First-principles data

- GePTe3 (space group R-3, No. 148), biaxially strained by +1.5% in the (0001) plane: r²SCAN+D3(BJ) (remark: doubtful: it relaxed to a cell whose proportions differ from the given one's by over 8%) theoretical minimum direct energy gap 0.616 eV
- MgHfAu2 (space group Fm-3m, No. 225): LDA E_f -0.6 eV atom⁻¹
- AsPTe3 (space group Cm): mBEEF (remark: doubtful: the gap is so narrow that the bands may be inverted) CBM effective mass 0.20 m_e
- RuSn2 (space group I4/mcm), +2% biaxial strain in the (110) plane: LDA DOS near E_F (about ±0.2 eV) 0.620 states/eV per atom, E(ε) − E(0) 11.56 meV/atom, mean biaxial stress (tension positive) 4.659 GPa
- BeCd4Se3Te2 (space group Imm2, No. 44), lattice fixed to that of BeZn4Se3Te2: DD-r²SCANH theoretical minimum direct energy gap 2.286 eV
- In2AlAs2Sb (space group Imm2, No. 44): HSE (remark: doubtful: it includes the strain energy of another functional's geometry) E_f -0.3 eV atom⁻¹
- GaAlPAs (space group R3m, No. 160), uniaxially strained by -1% along [0001]: GFN1-xTB (tight binding) E(ε) − E(0) 0.759 meV/atom, uniaxial stress (+ tensile, − compressive) -1.105 GPa
- InSc (space group P4/mmm, No. 123): GGA-PBEsol DOS near E_F (about ±0.2 eV) 0.986 states/eV per atom, direction-averaged Drude plasma frequency 3.769 eV, unscreened plasma energy in the basal plane 3.787 eV, c-axis unscreened plasma energy 3.733 eV, ρ × λ (directional average) 14.48 10⁻¹⁶ Ω m², product of resistivity and electron mean free path in the ab plane 14.85 10⁻¹⁶ Ω m²